Computed values

When a slab model of the monoclinic Hf0.5Zr0.5O2 (001) surface (P21/c, free-standing, 6 cation layers) (Hf and Zr in alternate planes, with 1 × (O replaced by 2 Cl) on each face per 27 Å² cell) is calculated with r2SCAN+rVV10 (remark: not checked against measurements), the cation interlayer distance d_1,2, counted from the higher-vacuum-level face is 2.391 Å, the cation interlayer distance d_2,3, counted from the higher-vacuum-level face is 2.531 Å, the cation interlayer distance d_3,4, counted from the higher-vacuum-level face is 2.550 Å, the cation interlayer distance d_4,5, counted from the higher-vacuum-level face is 2.528 Å and the cation interlayer distance d_5,6, counted from the higher-vacuum-level face is 2.386 Å.

When a t-ZrO2 (101) slab in vacuum (P42/nmc, 5 cation layers) (indexed on a 3.6 × 3.6 × 5.2 Å cell, with 4 × (O replaced by NH) on each face per 45 Å² cell) is calculated with r2SCAN+rVV10 (remark: not checked against measurements), the cation interlayer distance d_1,2, counted from the surface and averaged over the two sides of the slab is 2.880 Å and the cation interlayer distance d_2,3, counted from the surface and averaged over the two sides of the slab is 2.953 Å.

When a substrate-free HfO2 film with a thickness of 4 cation layers, cut parallel to the (001) plane of the polar Pca21 crystal (polar axis c, with 2 × (O replaced by 2 F) on each face per 26 Å² cell, faces named by its polarization as cut) is calculated with r2SCAN+rVV10 (remark: not checked against measurements; the film left that phase as it relaxed, and what it became depends on the search), the interplanar spacing of cation planes 1 and 2, indexed from the surface the polarization points toward is 2.808 Å, the interplanar spacing of cation planes 2 and 3, indexed from the surface the polarization points toward is 2.319 Å and the interplanar spacing of cation planes 3 and 4, indexed from the surface the polarization points toward is 2.808 Å.

We ran r2SCAN+rVV10 on a free-standing wurtzite (P6_3mc) AlN(0001) slab with 10 cation layers (2×2 cell, with 3 × (OH⁻ added on the positive face and H⁺ added on the negative face) per 33 Å² cell) (remark: not checked against measurements) and found that its interplanar spacing of cation planes 1 and 2, indexed from the surface the polarization points toward is 2.698 Å, its interplanar spacing of cation planes 2 and 3, indexed from the surface the polarization points toward is 2.490 Å, its interplanar spacing of cation planes 3 and 4, indexed from the surface the polarization points toward is 2.495 Å, its interplanar spacing of cation planes 4 and 5, indexed from the surface the polarization points toward is 2.495 Å, its interplanar spacing of cation planes 5 and 6, indexed from the surface the polarization points toward is 2.494 Å and its interplanar spacing of cation planes 6 and 7, indexed from the surface the polarization points toward is 2.495 Å.

We ran r2SCAN+rVV10 on a free-standing (-201) film of 6 cation layers cut from β (C2/m) Ga2O3 (indexed on a 12.2 × 3.0 × 5.8 Å cell, 2×1 cell, with 2 HCl taken up on each face per 45 Å² cell) (remark: not checked against measurements) and found that its cation interlayer distance d_1,2, counted from the surface and averaged over the two sides of the slab is 1.889 Å, its cation interlayer distance d_2,3, counted from the surface and averaged over the two sides of the slab is 2.845 Å and its cation interlayer distance d_3,4, counted from the surface and averaged over the two sides of the slab is 1.843 Å.